First-principles data

Calculations on interstitial Ge in diamond-cubic Ge in Fd-3m (at the measured lattice, charge +1, spin 1/2, about Cs symmetry, nucleus: Ge with 4 Ge at 2.43 to 2.50 Å, 3.63 Å from the atom with the most spin) with PBEsol on HSE06 geometries (remark: this charge is never the stable one) yield a net spin within the atom's Voronoi cell of 0.056 electrons. Calculations on diffusion of interstitial F in copper dialuminide (CuAl2) in #140 (along the [001] axis of most rapid transport, exposed to HF and H2 at 1 bar each, treated as a dilute solid solution with no compound precipitation) with RPBE + harmonic transition-state theory on rescaled r2SCAN geometries and vibrations (remark: not checked against measurements) yield a log10 P (permeability in atoms/m/s, T = 100 °C) of 14.0, a log10 P (permeability in atoms/m/s, T = 400 °C) of 15.7 and a log10 P (permeability in atoms/m/s, T = 800 °C) of 16.6. Calculations on an O atom (bonded to 1 In, 1 Ga and 1 Zn at 1.82 to 2.19 Å) in amorphous InGaZnO_x (In/Ga/Zn molar ratio 1/1/4) (melt-quench model no. 2, without defects) with HSE06 on r2SCAN geometries (remark: such values missed their lab check; a learned potential made the glass; the sign means little, as η is near 1) yield a nuclear quadrupole coupling constant C_Q of ¹⁷O of -5.00 MHz. Calculations on elemental ruthenium (Ru) in #194 (uniaxial strain εzz, z ⊥ (11-20), εxx = εyy = εxy = 0) with DFT (r2SCAN) yield a lowest vibrational frequency of a small supercell strained 9% in tension (rigid translations removed, imaginary shown as negative) of 1.93 THz. With LAK on r2SCAN geometries, we obtain for an O atom (bonded to 1 In and 3 Ga; to 1 In and 2 Ga without the defect; 2.47 Å from the defect) at interstitial H (charge -1; as H on metal; nearest metals In at 1.9 Å, In at 1.9 Å, Ga at 2.7 Å, Ga at 2.8 Å and Ga at 3.3 Å) in amorphous indium-gallium oxide (1:2 In:Ga) (remark: such values missed their lab check; a learned potential made the glass; usually not the lowest form at this charge) a nuclear quadrupole coupling constant C_Q of ¹⁷O of 2.54 MHz. With r2SCAN+rVV10, we obtain for a freestanding Hf0.5Zr0.5O2 membrane with (111) faces and 5 cation layers, derived from the polar oIII polymorph (Pca2_1) (polar c axis, alternating Hf and Zr planes, 4 O adsorbed as peroxide on each surface per 45 Å² cell) (remark: not checked against measurements) an average metal–oxygen bond distance for O bonded to 3 cations at the negatively poled surface of 2.06 angstrom, a mean Bader charge on O atoms coordinated to 3 cations on the negatively poled surface of -1.29 e, an average metal–oxygen bond distance for O bonded to 4 cations at the negatively poled surface of 2.20 angstrom, a mean Bader charge on O atoms coordinated to 4 cations on the negatively poled surface of -1.35 e, a mean bond length of peroxide O bound to 2 cations (at the polarization's negative face) of 2.19 Å and a mean Bader charge of peroxide O bound to 2 cations (at the polarization's negative face) of -0.64 e. Calculations on an In atom (neighbours O at 2.07, 2.12, 2.14 and 2.16 Å; nearest metal Zn at 2.96 Å; 2.42 Å from the defect) at an O vacancy (charge +1; the missing O was bonded to 1 In, 1 Ga and 2 Zn; nearest metals Ga at 1.7 Å, In at 2.4 Å, Zn at 2.4 Å, Zn at 2.9 Å and Zn at 3.4 Å) in InGaZnO4 (amorphous, quench rate = 270 K/ps) with HSE06 on r2SCAN geometries (remark: not checked against measurements; a learned potential made the glass; the structure isn't a minimum in HSE06; this method's Ga and In couplings were 30 to 70% too small in two measured radicals; the isotropic part lacks core polarization; this form is never the stable one in HSE06) yield a Fermi contact term for ¹¹⁵In of 317 MHz, a ¹¹⁵In hyperfine coupling tensor principal component (smallest in magnitude) of 293 MHz, a middle eigenvalue of the In-115 hyperfine matrix (ordered by magnitude) of 295 MHz and a ¹¹⁵In hyperfine coupling tensor principal component (largest in magnitude) of 361 MHz. Calculations on *COOH → *CO + *OH on the Al-terminated (100) facet of RuAl with RPBE//rev-vdW-DF2 (remark: not checked against measurements) yield a reaction energy at infinite separation of the adsorbed species of -0.36 eV. Calculations on an interstitial Ge solute atom in hydrogen-containing amorphous silicon nitride (SiN:H, 20% H) (defect charge +2, EF at mid-gap, mean over cells (lowest-energy site in each)) with DFT (r2SCAN) (remark: not checked against measurements; the glass is a bond-switching model; the guest binds to a flaw of the glass in some cells) yield a heat of solution relative to bulk Ge of 3.27 eV and a solution energy relative to a free germanium atom of -0.61 eV. With ωB97X-D3(BJ), we obtain for the gas-phase oxidative addition Ru(C2H5)Cp(CO) + H2O → RuH(C2H5)Cp(OH)(CO) a q_Hirshfeld(Ru) in the first reactant of 0.29 e, a bond distance d(O–H) (reactant 2, reacting bond) of 0.96 angstrom, a MBO of the reacting O–H bond in reactant 2 of 1.00 and an oxygen partial charge in reactant 2 (Hirshfeld scheme) of -0.33 e. With RPBE//rev-vdW-DF2, we obtain for the reaction CHNH2* → CHNH* + H* on Si-terminated Mo3Si(110) (remark: not checked against measurements) a reaction energy at infinite separation of the adsorbed species of 0.49 eV. With HISS, we obtain for Hg on the Si site (Hg_Si) in low quartz (silicon(IV) oxide) (total magnetic moment 0 μB for q = 0 and 1 μB for q = -1, metastable configuration at q = -1) a ΔQ (0/-1) of 17.53 amu^½ Å and a ΔR_max between charge states 0 and -1 of 1.51 angstrom. With scalar-relativistic PBE0, we obtain for an isolated pair of neutral W atoms (lowest electronic state found, classical scattering by the repulsive part of the potential, by centre-of-mass energy) (remark: not checked against measurements) a transport cross-section σtr at E = 100 eV of 4.92 Å², a transport cross-section σtr at E = 300 eV of 3.43 Å², a transport cross-section σtr at E = 1000 eV of 2.11 Å² and a transport cross-section σtr at E = 3000 eV of 1.26 Å². Calculations on the wet-etch reaction in which HF in water breaks the Si-Si bond of silicon modeled as a Si(SiH3)2(OH)-SiH3 cluster (4 extra explicit H2O, [etchant] = 1 M, associative alternative to the lowest pathway found) with ωB97M-V/SMD//B3LYP-D4 (remark: this method missed its lab check) yield a Gibbs energy of activation at 25 °C taken as the largest increase from the reactants or any preceding minimum of 93.0 kJ mol⁻¹. With r2SCAN+rVV10, we obtain for polar orthorhombic (Pca21) Hf0.25Zr0.75O2 with uncompensated vacancies on 4.69% of the O sites (stress-free, one quasi-random Zr24Hf8O61 cell, lowest unconstrained path found for polarization reversal in 32 formula units) (remark: not checked against measurements; the saddle didn't fully converge; the saddle is unconfirmed; a path that begins at a vacancy wasn't tried) an energy barrier for polarization reversal of 47.2 meV per formula unit. Calculations on a 5-layer stack of WS2 in AbA BcB CbC BcB CaC stacking (sites lettered from the bottom, anions in capitals) with r2SCAN+rVV10 yield an interlayer distance between the facing atomic planes of layers 1 and 2 from the bottom of 3.126 angstrom, an interlayer distance between the facing atomic planes of layers 2 and 3 from the bottom of 3.125 angstrom, an interlayer distance between the facing atomic planes of layers 3 and 4 from the bottom of 3.126 angstrom and an interlayer distance between the facing atomic planes of layers 4 and 5 from the bottom of 3.126 angstrom.